DFT results

PBEsol run on Au2MgSc [Fm-3m] finished: electrical resistivity due to phonon scattering at room temperature along the least resistive direction, with spin-orbit interaction = 18.23 μΩ cm, maximum-to-minimum directional resistivity ratio including the spin-orbit interaction = 1.00, ρph(77 K) from Ziman's formula (SOC included) = 4.01 μΩ cm, temperature coefficient of resistivity (TCR) due to electron-phonon scattering at room temperature, including spin-orbit interaction = 0.344 % per K, Drude scattering time τ at room temperature (with SOC) = 7.5 fs, PBEsol+SOC intraband plasma frequency = 5.99 eV
PBEsol run on CsHf3Bi4Sb [P6/mmm] finished: electrical resistivity due to phonon scattering at room temperature along the least resistive direction, with spin-orbit interaction = 30.43 μΩ cm, maximum-to-minimum directional resistivity ratio including the spin-orbit interaction = 16.80, ρph(77 K) from Ziman's formula (SOC included) = 9.59 μΩ cm, temperature coefficient of resistivity (TCR) due to electron-phonon scattering at room temperature, including spin-orbit interaction = 0.342 % per K, Drude scattering time τ at room temperature (with SOC) = 8.9 fs, PBEsol+SOC intraband plasma frequency = 3.53 eV
PBEsol run on CuLiSb [F-43m] finished: electrical resistivity due to phonon scattering at room temperature along the least resistive direction, with spin-orbit interaction = 8.41 μΩ cm, maximum-to-minimum directional resistivity ratio including the spin-orbit interaction = 1.00, ρph(77 K) from Ziman's formula (SOC included) = 1.32 μΩ cm, temperature coefficient of resistivity (TCR) due to electron-phonon scattering at room temperature, including spin-orbit interaction = 0.368 % per K, Drude scattering time τ at room temperature (with SOC) = 14.0 fs, PBEsol+SOC intraband plasma frequency = 6.45 eV